Simulation summary

r2SCAN meta-GGA gives NiFe2Mo [P4/mmm, No. 123] an elastic constant (C11) of 265 GPa, an elastic constant (C12) of 231 GPa, an elastic constant (C13) of 150 GPa, an elastic constant (C33) of 238 GPa, an elastic constant (C44) of 153 GPa and an elastic constant (C66) of 184 GPa.

r2SCAN meta-GGA predicts that Sc2Cu2Sr3O5S2 [I4/mmm, No. 139] has an electron mass (in the ab plane) of 0.41 m_e and an electron mass (along c) of 0.54 m_e.